RPBE//r²SCAN+rVV10 predicts that the reaction O-Sn(iPr)(NMe2)2* + H2O → O-Sn(iPr)(NMe2)(OH)* + HNMe2 (co-reactant's ligand exchange; following O-H* + Sn(iPr)(NMe2)3 → O-Sn(iPr)(NMe2)2* + HNMe2; the grafted Sn is bonded to one O of the surface) on α-cristobalite SiO₂(101) with a single-silanol density of 4.9 nm⁻² (1.63 nm² surface cell) (remark: r2SCAN+rVV10 missed its lab check on barriers) has an E_a (from the adsorbed state) of 0.28 eV, an energy of the transition state with respect to the infinitely separated reactants of -0.05 eV, a reverse barrier height measured from the adsorbed product state of 0.29 eV and an overall kinetic barrier (largest E_later − E_earlier over all pairs of states, counting desorption) of 0.28 eV.